Compound	System	Method	Remark	Harmonic O–H stretch wavenumber [cm⁻¹]	d_O-H [angstrom]	q_Bader(H) [e]
low-density a-InGaZnO4 (5.53 g/cm³) with interstitial H	charge state +1, OH group bound to Ga (1.88 Å) and In (2.10 Å) through O, H···O distance to the next O 1.52 Å	DFT (r2SCAN)	a learned potential made the glass; this method's wavenumbers just missed their lab check	2405	1.034	0.63
interstitial H in amorphous In-Ga-Zn oxide (In:Ga:Zn = 10:1:1)	charge +1, as a hydroxyl whose O is bonded to In at 2.18 Å, In at 2.19 Å, with the next O 1.83 Å from H	DFT (r2SCAN)	a learned potential made the glass; this method's wavenumbers just missed their lab check	3386	0.983	0.60
H interstitial defect in amorphous Ga2O3	q = -1, hydroxyl site: O coordinated by Ga (1.85 Å), Ga (2.10 Å), next O 1.8 Å away from H	DFT (r2SCAN)	a learned potential made the glass; this method's wavenumbers just missed their lab check	3438	0.978	0.61
H interstitial in amorphous In-Ga-Zn-O (In:Ga:Zn = 1:3:2)	charge state +1, OH group bound to Ga (1.88 Å) and In (2.14 Å) through O, H···O distance to the next O 1.64 Å	DFT (r2SCAN)	a learned potential made the glass; this method's wavenumbers just missed their lab check	2876	1.008	0.64
H_i defect in amorphous In-Ga oxide, cation ratio In:Ga = 1:2	q = +1, H attached to an O that binds Ga at 2.09 Å, In at 2.23 Å and In at 2.35 Å, with the second-nearest O 1.53 Å from H	DFT (r2SCAN)	a learned potential made the glass; this method's wavenumbers just missed their lab check	2832	1.007	0.60
H_i defect in amorphous In-Ga oxide, cation ratio In:Ga = 1:5	-1 charge, hydroxyl H on an O linked to Ga at 2.03, 2.05, 2.18 Å, next O at 1.87 Å from H	DFT (r2SCAN)	a learned potential made the glass; this method's wavenumbers just missed their lab check	3338	0.987	0.62
H_i defect in amorphous In-Ga oxide, cation ratio In:Ga = 2:1	+1 charge, hydroxyl H on an O linked to In at 2.09, 2.19, 2.36 Å, next O at 1.57 Å from H	DFT (r2SCAN)	a learned potential made the glass; this method's wavenumbers just missed their lab check	2869	1.006	0.61
H interstitial in amorphous In-Ga-Zn-O (In:Ga:Zn = 2:3:1)	charge state -1, OH group bound to Ga (1.90 Å) and In (2.12 Å) through O, H···O distance to the next O 1.64 Å	DFT (r2SCAN)	a learned potential made the glass; this method's wavenumbers just missed their lab check	2923	1.004	0.63
interstitial H in amorphous In-Ga-Zn oxide (In:Ga:Zn = 3:2:1)	charge +1, as a hydroxyl whose O is bonded to Zn at 2.14 Å, In at 2.18 Å, In at 2.36 Å, In at 2.50 Å, with the next O 1.79 Å from H	DFT (r2SCAN)	a learned potential made the glass; this method's wavenumbers just missed their lab check	3439	0.978	0.59
H interstitial in amorphous In-Ga-Zn-O (In:Ga:Zn = 1:1:2)	charge state +1, OH group bound to Ga (1.90 Å) and Zn (2.07 Å) through O, H···O distance to the next O 2.27 Å	DFT (r2SCAN)	a learned potential made the glass; this method's wavenumbers just missed their lab check	3537	0.978	0.61
H interstitial in amorphous In-Ga-Zn-O (In:Ga:Zn = 2:1:1)	charge -1 (hydroxyl), O–Zn bond lengths 2.04 and 2.18 Å, O–In 2.18 Å, H to next O 1.77 Å	DFT (r2SCAN)	a learned potential made the glass; this method's wavenumbers just missed their lab check	3238	0.989	0.59
H interstitial in amorphous In-Ga-Zn-O (In:Ga:Zn = 1:3:6)	charge +1 (hydroxyl), O–Zn bond lengths 2.08 and 2.15 Å, O–In 2.32 Å, H to next O 2.18 Å	DFT (r2SCAN)	a learned potential made the glass; this method's wavenumbers just missed their lab check	3745	0.966	0.56